Simulation summary

1. m-ZrO2(-111) hydroxylated with 4.5 bridging OH nm⁻², reaction HfCp(OMe)3 → Hf(C5H5)(OMe)2* + OMe* (with one of the surface's OH pulled off it and onto the Hf; HfCp(OMe)3 = (cyclopentadienyl)trimethoxohafnium), 1.33 nm² cell: ωB97M-V//r²SCAN+rVV10 (remark: r2SCAN+rVV10 missed its lab check on barriers; includes a rearrangement of the surface) activation barrier relative to the adsorbed state 1.20 eV
2. β-Si3N4(0001) slab capped with 6.0 NH2/nm² and 6.0 NH/nm², etch step (*N)2(*NH)SiH + HF(g) → (*N)2SiHF···*NH2 (HF adding across the Si-N back bond (to *NH)), 1.50 nm² cell: RPBE//r²SCAN+rVV10 (remark: r2SCAN+rVV10 missed its lab check on barriers; a higher saddle may lie on the way) Ea (from the adsorbed state) 1.22 eV, saddle-point energy relative to the separated-reactant asymptote 0.75 eV, backward activation energy Ea,b 0.28 eV